Calculated properties

HSE06 + Boltzmann transport with a constant mean free path gives ReGa$_{3}$ (space group P4$_{2}$/mnm, no. 136) (relaxed using the r2SCAN functional) (remark: the same calculation in r2SCAN missed its lab check) a n$_{H}$(295 K) from the magnitude of the mean Hall coefficient of 1.21 ×10²² cm⁻³ and a μ$_{H}$(295 K) per nm of mean free path of 1.58 cm² V⁻¹ s⁻¹.
LAK + Boltzmann transport with a constant mean free path predicts that In$_{3}$S$_{4}$ (space group Fd-3m, no. 227) (relaxed using the r2SCAN functional) (remark: the same calculation in r2SCAN missed its lab check) has a n$_{H}$(295 K) from the magnitude of the mean Hall coefficient of 0.692 ×10²² cm⁻³ and a μ$_{H}$(295 K) per nm of mean free path of 3.79 cm² V⁻¹ s⁻¹.